First-principles data

According to DFT-r2SCAN, Sn on Ga's site next to Zn on Ga's site in wurtzite GaN [P63mc] (charge 0, atom: Sn with 4 N at 2.02 to 2.05 Å, part of the defect) has a ground-state Bader charge of Sn of 2.00 e.
According to DFT-r2SCAN, decohesion at a (111) layer of tin atoms substituting for rhodium in cubic Rh [Fm3̄m] (1 Sn per 4 primitive in-plane unit cells (planar density 4.0 × 10¹⁴ cm⁻²), electrically neutral cell, cleaved between layers initially 2.19 Å apart, Sn on the relaxed fracture surface) has a Bader charge on Sn of 0.67 e, a d_min(Sn-Rh) of 2.721 Å and a height h_Sn above the highest host surface atom of 0.43 Å.